Relaxed structures from a DFT study of the etch step *Al + *NH + HF(g) + H2O(g) → *Al-F + *NH-H + H2O(g) (HF splitting its H-F bond over Al and NH, with H2O as the proton's relay) on AlN(10-10), with one F on each top Al and one H on each top N

They can include metastable forms, forms that only their symmetry keeps from distorting, and reference structures, such as a clean host or a free molecule. Many lattices were held, and may come from another functional. Learned potentials proposed many of the starting structures, and made any amorphous part.

A slab (48 Al, 13 F, 15 H, 48 N and 1 O atoms), relaxed in r2SCAN+rVV10 with the first 60 atoms held:
125
Lattice="10.556 0 0 -4.6852 8.7729 0 0 0 27.5" pbc="T T F"
F 1.662 0.183 6
F 4.399 1.645 6
F 7.137 3.107 6
F -0.681 4.57 6
F 2.057 6.031 6
F 4.794 7.494 6
H 8.136 1.237 6.637
H 0.318 2.699 6.636
H 3.056 4.161 6.636
H 5.794 5.623 6.637
H -2.025 7.085 6.637
H 0.713 8.548 6.637
Al 1.38 0.71 7.552
N 8.307 0.917 7.597
Al 4.118 2.172 7.552
N 0.489 2.379 7.597
Al 6.856 3.635 7.552
N 3.227 3.841 7.597
Al -0.963 5.097 7.552
N 5.964 5.304 7.597
Al 1.775 6.559 7.552
N -1.854 6.766 7.597
Al 4.513 8.021 7.552
N 0.884 8.228 7.597
Al 6.636 0.751 8.45
N 3.015 0.944 8.467
Al -1.182 2.213 8.45
N 5.753 2.406 8.467
Al 1.556 3.675 8.45
N -2.065 3.868 8.467
Al 4.294 5.137 8.45
N 0.672 5.33 8.467
Al -3.524 6.599 8.45
N 3.41 6.792 8.467
Al -0.787 8.061 8.45
N -4.408 8.254 8.467
N 6.924 0.213 10.236
N -0.894 1.675 10.236
N 1.843 3.137 10.236
N 4.581 4.599 10.236
N -3.237 6.062 10.236
N -0.499 7.524 10.236
Al 0 0 10.25
Al 2.738 1.462 10.25
Al 5.476 2.924 10.25
Al -2.342 4.386 10.25
Al 0.395 5.848 10.25
Al 3.133 7.311 10.25
Al 5.278 0.001 11.14
Al 8.015 1.463 11.14
Al 0.197 2.925 11.14
Al 2.935 4.387 11.14
Al 5.673 5.849 11.14
Al -2.145 7.311 11.14
N 1.646 0.213 11.15
N 4.383 1.675 11.15
N 7.121 3.137 11.151
N -0.697 4.6 11.15
N 2.041 6.062 11.15
N 4.779 7.524 11.15
Al 1.373 0.729 12.936
N 8.291 0.938 12.928
Al 4.108 2.202 12.935
N 0.481 2.406 12.926
Al 6.843 3.659 12.934
N 3.215 3.877 12.93
Al -0.976 5.122 12.935
N 5.952 5.33 12.927
Al 1.758 6.586 12.938
N -1.87 6.792 12.932
Al 4.502 8.037 12.937
N 0.857 8.256 12.938
Al 6.642 0.735 13.822
N 3.02 0.946 13.831
Al -1.166 2.186 13.814
N 5.753 2.413 13.841
Al 1.566 3.669 13.819
N -2.056 3.855 13.822
Al 4.313 5.13 13.845
Al 7.046 6.564 13.844
N 3.402 6.796 13.834
N -4.403 8.245 13.832
N 0.663 5.343 13.851
Al -0.792 8.035 13.853
Al 10.549 0.004 15.605
N 6.914 0.201 15.611
Al 2.732 1.505 15.595
N -0.888 1.661 15.599
Al 5.471 3.006 15.615
N 1.847 3.152 15.596
Al 8.21 4.386 15.595
N 4.59 4.651 15.627
Al 0.356 5.886 15.635
N -3.216 6.021 15.607
Al 3.124 7.316 15.615
N -0.547 7.536 15.667
N 7.155 3.088 16.449
Al 5.267 0.024 16.468
N 1.671 0.237 16.456
Al 8.033 1.431 16.503
N 4.397 1.693 16.456
Al 0.222 2.89 16.497
Al 2.96 4.38 16.509
N -0.679 4.548 16.467
N 2.035 6.045 16.487
N 4.767 7.511 16.473
Al 5.771 5.891 16.72
Al -2.268 7.266 16.674
H 1.401 0.583 17.385
H 4.223 2.05 17.402
H 6.951 3.419 17.4
H -0.837 4.821 17.44
H 4.618 7.9 17.412
H 1.906 6.328 17.462
F -3.655 6.955 17.882
F 5.684 4.827 18.048
F 8.283 0.932 18.082
F 0.46 2.372 18.075
F 3.061 3.81 18.084
F -1.288 6.827 18.129
F 0.894 8.527 18.149
H -1.186 7.566 19.194
H 0.012 8.58 19.316
O -0.781 8.285 19.895
H 3.292 0.249 20.03

A slab (48 Al, 13 F, 15 H, 48 N and 1 O atoms), relaxed in r2SCAN+rVV10 with the first 60 atoms held:
125
Lattice="10.556 0 0 -4.6852 8.7729 0 0 0 27.5" pbc="T T F"
F 1.662 0.183 6
F 4.399 1.645 6
F 7.137 3.107 6
F -0.681 4.57 6
F 2.057 6.031 6
F 4.794 7.494 6
H 8.136 1.237 6.637
H 0.318 2.699 6.636
H 3.056 4.161 6.636
H 5.794 5.623 6.637
H -2.025 7.085 6.637
H 0.713 8.548 6.637
Al 1.38 0.71 7.552
N 8.307 0.917 7.597
Al 4.118 2.172 7.552
N 0.489 2.379 7.597
Al 6.856 3.635 7.552
N 3.227 3.841 7.597
Al -0.963 5.097 7.552
N 5.964 5.304 7.597
Al 1.775 6.559 7.552
N -1.854 6.766 7.597
Al 4.513 8.021 7.552
N 0.884 8.228 7.597
Al 6.636 0.751 8.45
N 3.015 0.944 8.467
Al -1.182 2.213 8.45
N 5.753 2.406 8.467
Al 1.556 3.675 8.45
N -2.065 3.868 8.467
Al 4.294 5.137 8.45
N 0.672 5.33 8.467
Al -3.524 6.599 8.45
N 3.41 6.792 8.467
Al -0.787 8.061 8.45
N -4.408 8.254 8.467
N 6.924 0.213 10.236
N -0.894 1.675 10.236
N 1.843 3.137 10.236
N 4.581 4.599 10.236
N -3.237 6.062 10.236
N -0.499 7.524 10.236
Al 0 0 10.25
Al 2.738 1.462 10.25
Al 5.476 2.924 10.25
Al -2.342 4.386 10.25
Al 0.395 5.848 10.25
Al 3.133 7.311 10.25
Al 5.278 0.001 11.14
Al 8.015 1.463 11.14
Al 0.197 2.925 11.14
Al 2.935 4.387 11.14
Al 5.673 5.849 11.14
Al -2.145 7.311 11.14
N 1.646 0.213 11.15
N 4.383 1.675 11.15
N 7.121 3.137 11.151
N -0.697 4.6 11.15
N 2.041 6.062 11.15
N 4.779 7.524 11.15
Al 1.369 0.732 12.937
N 8.294 0.944 12.929
Al 4.107 2.195 12.939
N 0.475 2.406 12.929
Al 6.844 3.656 12.94
N 3.212 3.868 12.927
Al -0.973 5.119 12.94
N 5.95 5.33 12.929
Al 1.763 6.581 12.938
N -1.868 6.793 12.929
Al 4.501 8.042 12.938
N 0.871 8.256 12.927
Al 6.646 0.734 13.825
N 3.016 0.944 13.837
Al -1.172 2.196 13.826
N 5.751 2.407 13.842
Al 1.566 3.658 13.825
N -2.066 3.869 13.838
Al 4.304 5.118 13.826
N 0.673 5.332 13.842
Al -3.512 6.577 13.83
N 3.41 6.792 13.838
Al -0.774 8.042 13.825
N -4.407 8.253 13.837
Al -0.011 0.02 15.615
N 6.925 0.214 15.608
Al 2.728 1.483 15.619
N -0.894 1.675 15.614
Al 5.464 2.946 15.63
N 1.843 3.137 15.607
Al -2.35 4.4 15.629
N 4.577 4.598 15.607
Al 0.385 5.87 15.629
N -3.234 6.057 15.616
Al 3.121 7.331 15.619
N -0.495 7.526 15.607
N 1.658 0.188 16.46
Al 8.021 1.449 16.512
N 4.394 1.648 16.476
Al 0.207 2.913 16.512
N 7.129 3.107 16.468
Al 2.945 4.369 16.52
N -0.675 4.576 16.467
Al 5.681 5.828 16.52
N 2.058 6.038 16.477
Al -2.131 7.293 16.52
N 4.792 7.5 16.461
Al 0.603 8.755 16.521
H 1.504 0.491 17.428
H 4.225 1.97 17.437
H 7.051 3.43 17.445
H -0.9 4.822 17.444
H 1.885 6.358 17.438
H 4.626 7.796 17.429
F 8.311 0.899 18.077
F 0.505 2.365 18.076
F 3.186 3.826 18.076
F 5.882 5.354 18.096
F -1.846 6.864 18.096
F 0.922 8.254 18.077
F -2.107 3.949 18.829
H -1.757 3.295 19.496
H 8.911 1.473 19.863
H -0.305 2.188 19.86
O -1.18 2.217 20.276

A slab (48 Al, 13 F, 15 H, 48 N and 1 O atoms), relaxed in r2SCAN+rVV10 with the first 60 atoms held:
125
Lattice="10.556 0 0 -4.6852 8.7729 0 0 0 27.5" pbc="T T F"
F 1.662 0.183 6
F 4.399 1.645 6
F 7.137 3.107 6
F -0.681 4.57 6
F 2.057 6.031 6
F 4.794 7.494 6
H 8.136 1.237 6.637
H 0.318 2.699 6.636
H 3.056 4.161 6.636
H 5.794 5.623 6.637
H -2.025 7.085 6.637
H 0.713 8.548 6.637
Al 1.38 0.71 7.552
N 8.307 0.917 7.597
Al 4.118 2.172 7.552
N 0.489 2.379 7.597
Al 6.856 3.635 7.552
N 3.227 3.841 7.597
Al -0.963 5.097 7.552
N 5.964 5.304 7.597
Al 1.775 6.559 7.552
N -1.854 6.766 7.597
Al 4.513 8.021 7.552
N 0.884 8.228 7.597
Al 6.636 0.751 8.45
N 3.015 0.944 8.467
Al -1.182 2.213 8.45
N 5.753 2.406 8.467
Al 1.556 3.675 8.45
N -2.065 3.868 8.467
Al 4.294 5.137 8.45
N 0.672 5.33 8.467
Al -3.524 6.599 8.45
N 3.41 6.792 8.467
Al -0.787 8.061 8.45
N -4.408 8.254 8.467
N 6.924 0.213 10.236
N -0.894 1.675 10.236
N 1.843 3.137 10.236
N 4.581 4.599 10.236
N -3.237 6.062 10.236
N -0.499 7.524 10.236
Al 0 0 10.25
Al 2.738 1.462 10.25
Al 5.476 2.924 10.25
Al -2.342 4.386 10.25
Al 0.395 5.848 10.25
Al 3.133 7.311 10.25
Al 5.278 0.001 11.14
Al 8.015 1.463 11.14
Al 0.197 2.925 11.14
Al 2.935 4.387 11.14
Al 5.673 5.849 11.14
Al -2.145 7.311 11.14
N 1.646 0.213 11.15
N 4.383 1.675 11.15
N 7.121 3.137 11.151
N -0.697 4.6 11.15
N 2.041 6.062 11.15
N 4.779 7.524 11.15
Al 1.371 0.733 12.937
N 8.291 0.944 12.928
Al 4.109 2.196 12.94
N 0.476 2.407 12.929
Al 6.843 3.656 12.94
N 3.213 3.869 12.931
Al -0.974 5.119 12.939
N 5.949 5.329 12.927
Al 1.764 6.58 12.939
N -1.866 6.794 12.929
Al 4.499 8.043 12.935
N 0.872 8.256 12.931
Al 6.647 0.734 13.831
N 3.018 0.947 13.836
Al -1.171 2.195 13.822
N 5.753 2.408 13.848
Al 1.569 3.654 13.831
N -2.066 3.867 13.838
Al 4.305 5.118 13.83
N 0.673 5.328 13.839
Al -3.515 6.581 13.821
N 3.41 6.793 13.84
Al -0.775 8.045 13.829
N 6.145 8.253 13.826
Al 10.544 0.019 15.605
N 6.927 0.22 15.616
Al 2.736 1.478 15.625
N -0.894 1.677 15.606
Al 5.465 2.942 15.636
N 1.846 3.134 15.62
Al -2.355 4.407 15.62
N 4.586 4.6 15.615
Al 0.386 5.871 15.62
N 7.317 6.057 15.602
Al 3.118 7.334 15.621
N -0.496 7.524 15.613
N 1.657 0.179 16.424
Al 8.033 1.444 16.525
N 4.401 1.648 16.484
Al 0.205 2.909 16.516
N 7.14 3.113 16.487
Al 2.948 4.372 16.526
N -0.684 4.577 16.466
Al 5.685 5.838 16.517
N 2.055 6.036 16.467
Al -2.139 7.293 16.513
N 4.79 7.502 16.46
Al 0.602 8.754 16.533
H 1.507 0.45 17.402
H 6.971 3.435 17.448
H -0.856 4.898 17.427
H 1.881 6.361 17.426
H 4.655 7.824 17.425
H 4.19 1.922 17.454
F 8.364 0.953 18.094
F 0.389 2.427 18.106
F 3.215 3.9 18.097
F 5.955 5.374 18.097
F -1.885 6.737 18.065
F 0.957 8.204 18.066
F 2.945 0.859 19.012
O -4.146 8.741 19.229
H 2.098 0.528 19.298
H -0.112 0.684 19.279
H 6.119 8.023 19.801

A slab (48 Al, 13 F, 15 H, 48 N and 1 O atoms), relaxed in r2SCAN+rVV10 with the first 60 atoms held:
125
Lattice="10.556 0 0 -4.6852 8.7729 0 0 0 27.5" pbc="T T F"
F 1.662 0.183 6
F 4.399 1.645 6
F 7.137 3.107 6
F -0.681 4.57 6
F 2.057 6.031 6
F 4.794 7.494 6
H 8.136 1.237 6.637
H 0.318 2.699 6.636
H 3.056 4.161 6.636
H 5.794 5.623 6.637
H -2.025 7.085 6.637
H 0.713 8.548 6.637
Al 1.38 0.71 7.552
N 8.307 0.917 7.597
Al 4.118 2.172 7.552
N 0.489 2.379 7.597
Al 6.856 3.635 7.552
N 3.227 3.841 7.597
Al -0.963 5.097 7.552
N 5.964 5.304 7.597
Al 1.775 6.559 7.552
N -1.854 6.766 7.597
Al 4.513 8.021 7.552
N 0.884 8.228 7.597
Al 6.636 0.751 8.45
N 3.015 0.944 8.467
Al -1.182 2.213 8.45
N 5.753 2.406 8.467
Al 1.556 3.675 8.45
N -2.065 3.868 8.467
Al 4.294 5.137 8.45
N 0.672 5.33 8.467
Al -3.524 6.599 8.45
N 3.41 6.792 8.467
Al -0.787 8.061 8.45
N -4.408 8.254 8.467
N 6.924 0.213 10.236
N -0.894 1.675 10.236
N 1.843 3.137 10.236
N 4.581 4.599 10.236
N -3.237 6.062 10.236
N -0.499 7.524 10.236
Al 0 0 10.25
Al 2.738 1.462 10.25
Al 5.476 2.924 10.25
Al -2.342 4.386 10.25
Al 0.395 5.848 10.25
Al 3.133 7.311 10.25
Al 5.278 0.001 11.14
Al 8.015 1.463 11.14
Al 0.197 2.925 11.14
Al 2.935 4.387 11.14
Al 5.673 5.849 11.14
Al -2.145 7.311 11.14
N 1.646 0.213 11.15
N 4.383 1.675 11.15
N 7.121 3.137 11.151
N -0.697 4.6 11.15
N 2.041 6.062 11.15
N 4.779 7.524 11.15
Al 1.371 0.734 12.937
N 8.291 0.944 12.928
Al 4.108 2.196 12.94
N 0.476 2.407 12.929
Al 6.842 3.656 12.94
N 3.213 3.87 12.93
Al -0.974 5.119 12.939
N 5.949 5.329 12.927
Al 1.764 6.581 12.939
N -1.866 6.794 12.928
Al 4.499 8.043 12.935
N 0.872 8.256 12.931
Al 6.647 0.735 13.831
N 3.018 0.947 13.836
Al -1.172 2.195 13.822
N 5.753 2.408 13.848
Al 1.568 3.654 13.831
N -2.066 3.867 13.838
Al 4.305 5.119 13.829
N 0.673 5.329 13.839
Al -3.515 6.581 13.821
N 3.41 6.793 13.84
Al -0.775 8.045 13.828
N 6.145 8.253 13.826
Al -0.011 0.019 15.604
N 6.927 0.22 15.617
Al 2.734 1.478 15.626
N -0.894 1.676 15.605
Al 5.464 2.942 15.636
N 1.846 3.134 15.619
Al 8.201 4.407 15.619
N 4.585 4.599 15.614
Al 0.386 5.871 15.62
N 7.317 6.057 15.601
Al 3.119 7.334 15.623
N -0.496 7.524 15.612
N 1.656 0.179 16.426
Al 8.034 1.445 16.524
N 4.4 1.648 16.483
Al 0.204 2.91 16.514
N 7.139 3.112 16.486
Al 2.948 4.371 16.527
N -0.684 4.577 16.465
Al 5.685 5.837 16.517
N 2.055 6.035 16.467
Al -2.138 7.292 16.513
N 4.792 7.501 16.462
Al 0.602 8.754 16.533
H 1.511 0.452 17.404
H 6.969 3.437 17.446
H -0.857 4.897 17.426
H 1.881 6.361 17.427
H 4.662 7.822 17.428
H 4.189 1.922 17.453
F 8.372 0.956 18.093
F 0.385 2.435 18.107
F 3.215 3.894 18.096
F 5.959 5.359 18.092
F -1.883 6.734 18.063
F 0.956 8.205 18.066
F 2.917 0.886 18.997
O -4.177 8.768 19.239
H 2.07 0.567 19.295
H -0.151 0.705 19.252
H 6.086 8.071 19.837
